TiN(111), with a full layer of O in the places of the next N, and H on one O in three, surface O atom (bonded to 3 Ti, and to Zn of the adsorbate; 0.1 Å below the adsorbate-free surface's top heavy atom; one of 3 alike) beside the adsorbed product of the step O-H* + ZnEt2 → O-ZnEt* + C2H6, coverage 1.08 per nm²
functional: r2SCAN+rVV10
remark: an idealized termination; the product may have lower forms
shortest bond length O-Ti: 2.01 Å
longest bond length O-Ti: 2.02 Å
bond length O-Zn (to the adsorbate): 2.27 Å

a-Hf2Si2O5N2, reaction Hf-O + NH3 → Hf-NH2 + H-O of one molecule with one Hf-O bond, attack on Hf (linked to 5 O, 1 N) with O leaving (linked to 1 Si, 2 Hf, at 84° and 131° to the breaking bond), for one representative linkage of 2.03 Å
functional: r2SCAN+rVV10
remark: barely checked against measurements; a learned potential made the glass; other bonds change too; probably about 0.2 eV too low, to judge by coupled cluster on molecules; the search is unsure in glasses with a metal; the attacked bond doesn't fully break
transition-state energy (relative to the free gas and the empty glass): 1.82 eV

gaseous SeH(NHtBu), name: (tert-butylamido)hydridoselenium
functional: G0W0@ωB97X-D3(BJ)//ωB97X-D3(BJ)
remark: not checked against measurements
binding energy of occupied level 14 (counted from the highest, with levels of like energy grouped): 21.5 eV
binding energy of occupied level 15 (counted from the highest, with levels of like energy grouped): 22.5 eV
binding energy of occupied level 16 (counted from the highest, with levels of like energy grouped): 24.7 eV
binding energy of occupied level 17 (counted from the highest, with levels of like energy grouped): 28.0 eV

β-phase ZrF4(-111), ligand transfer F* + TiCl4 → Cl* + TiFCl3, which hands Cl to a top Zr atom (originally bonded to 6 F), in-plane supercell area: 1.80 nm2
functional: transition-state theory on RPBE//r2SCAN+rVV10
remark: r2SCAN+rVV10 missed its lab check on barriers; a higher saddle may lie on the way; the products lie above the transition state
log10 of the rate of crossing the barrier in s⁻¹ (from the gas at 1 Torr, per free site, 150 °C): -7.4
log10 of the rate of crossing the barrier in s⁻¹ (from the gas at 1 Torr, per free site, 250 °C): -5.8
log10 of the rate of crossing the barrier in s⁻¹ (from the gas at 1 Torr, per free site, 350 °C): -4.8

CHOH* → HCO* + H* on Rh(100)
functional: r2SCAN+rVV10//rev-vdW-DF2
remark: the same calculation in rev-vdW-DF2 missed its lab check; further bonds break past the saddle
activation barrier from the adsorbed reactant: 0.58 eV

the gas-phase abstraction SiH(CH3)3 + Cl → SiH(CH2)(CH3)2 + HCl
functional: r2SCAN-D4//ωB97X-D3(BJ)
reaction enthalpy at 298 K: -23.0 kJ/mol

zincblende indium monophosphide [F-43m], O_P–O_P complex, charge +1, spin 1/2, about Cs symmetry, nucleus: P with 4 In at 2.56 to 2.63 Å, 4.46 Å from the atom with the most spin, mean of 2 alike
functional: PBEsol on HSE06 geometries
remark: this charge is never the stable one; the isotropic part lacks core polarization; in a test radical the isotropic part was over 25% off the all-electron value
isotropic ³¹P hyperfine coupling a: 34.9 MHz
axial ³¹P hyperfine coupling b (A∥ = a + 2b): 5.48 MHz

SiH3Cl on the Si-terminated tetragonal WSi2(112) surface at an initial F coverage of 16.9 atoms/nm², periodic surface cell of 1.24 square nanometres
functional: optB88-vdW//rev-vdW-DF2
remark: the same calculation in rev-vdW-DF2 missed its lab check on clean surfaces; the surface itself rearranges; the layer has a lower arrangement that the search missed; may include a further rebuilding of the surface
adsorption energy (negative if bound): -0.37 eV
change in adsorption energy from the clean surface (positive if weaker): 0.02 eV

a-HfO2/a-SiO2 stack, added O atom (bonded to 1 Si at 1.60 Å and 1 Hf at 1.96 Å with an angle of 128°; 1.4 Å into the amorphous SiO2 from the interface) at interstitial O (charge -2; 1.4 Å into the amorphous SiO2 from the interface) in a stack
functional: PBEsol ΔSCF on HSE06 geometries
remark: atoms' shifts narrowly missed their lab check; one small model of the interface; includes a wider rearrangement of the stack; includes this model's interface dipole
core-level O 1s binding-energy shift (relative to the mean line inside the amorphous HfO2 without the defect): 0.31 eV
initial-state part of the O 1s shift (relative to the mean line inside the amorphous HfO2 without the defect): -0.55 eV
final-state (screening) part of the O 1s shift (relative to the mean line inside the amorphous HfO2 without the defect): 0.86 eV

Ga diffusion along the (11-21)[1-100] symmetric tilt grain boundary in hcp Ru
functional: PBEsol
remark: the same calculation in r2SCAN missed its lab check
energy of the substitutional Ga above the most stable state of Ga there: 0.00 eV
energy of the pair of substitutional Ga and a vacancy on Ru sites above the most stable state of Ga there: 1.88 eV

perovskite cell of 8 BaTiO3 units with co-substitution of 1 Ba by Na and 1 O by F, minimum-energy configuration among those sampled, fully optimized, P1 symmetry, a ≤ b ≤ c in pseudocubic notation, monodomain, clamped-cell response at 0 K
functional: PBEsol
remark: the same calculation in r2SCAN+rVV10 missed its lab check; functionals give different space groups; seems to include a switch that may be irreversible; the cell is polar, so this may be a frozen ferroelectric's response
permittivity between fields of ±1 MV/cm (along a): 214
polarization induced by 1 MV/cm (along a, in the stiffer sense): 18.42 μC/cm²
energy density stored at 1 MV/cm (along a, in the stiffer sense): 4.97 J/cm³
polarization induced by 1 MV/cm (along a, in the softer sense): 19.35 μC/cm²
energy density stored at 1 MV/cm (along a, in the softer sense): 4.58 J/cm³

SiO2(101) (α-cristobalite, single SiOH: 4.9 nm⁻²), N atom (in C8H19HfN2O2; bonded to 2 C and Hf; one of 2 alike) of the adsorbed product of the step O-Hf(NEtMe)3* + AcOH → O-Hf(NEtMe)2(OAc)* + HNEtMe (earlier: Hf(NEtMe)4 binds at O-H and loses NEtMe as HNEtMe), surface coverage 0.61 nm⁻²
functional: r2SCAN+rVV10
remark: the product may have lower forms
shortest bond length N-C: 1.45 Å
longest bond length N-C: 1.46 Å
bond length N-Hf: 2.02 Å
height above the adsorbate-free surface's top heavy atom: 2.0 Å

freestanding anatase-phase (I41/amd) TiO2 nanosheet with (101) faces and 6 cation layers, dopants in the surface cation layer: 1 Al for Ti and 1 interstitial H in a bare 2×1 cell of 39 Å²
functional: r2SCAN on r2SCAN+rVV10 geometries
remark: the same calculation in r2SCAN+rVV10 missed its lab check
segregation energy from the film's middle (negative if favorable): -0.409 eV per Al

H interstitial near the interfaces of a HfO2/SiO2/Si(001) gate stack, 6.5 Å into the Si from interface 1, the upper (001) face of Si against SiO2, bonded to 2 Si at charge +1, bonded to 1 Si at charge -1, Fermi level at the VBM of Si, against H2 molecules
functional: r2SCAN
remark: one site in one model; its depth differs with its charge; not checked against measurements
formation energy (charge -1): 2.15 eV

free-standing θ-Al2O3(001) slab (C2/m) with 6 cation layers, indices based on a 11.8 × 2.9 × 5.6 Å unit cell, bare surfaces
functional: r2SCAN+rVV10
remark: not checked against measurements
surface stress along the cell's 2.90 Å edge (positive if tensile): -1.40 N/m
surface stress perpendicular to the cell's 2.90 Å edge (positive if tensile): 3.31 N/m

bare rutile SnO2(110), F atom (in F5Mo; bonded to Mo; F-Mo 1.85 Å) of reacted MoF6 (split into F5Mo (on O and Sn) and F (on Sn)), coverage 0.78 per nm²
functional: PBEsol ΔSCF on r2SCAN+rVV10 geometries
remark: not checked against measurements; other products may be lower; less sure, as electrons probably drifted into a level that the hole pulls down
core-level F 1s binding-energy shift (relative to F bonded to Mo in gaseous MoF6): -2.06 eV